Calculated properties

formula & symmetry & system & theory & remark & result \\
\hline
Ga2SeS & - & Bi substituting for Se in a sheet, 1 in 8 & r2SCAN & doubtful & ionization energy 5.83 eV \\
Y2ScGa9 & P4/mmm, #123 & - & EV93 & - & D(E) averaged from about 0.4 eV below to about 0.4 eV above EF 0.383 states/eV per atom \\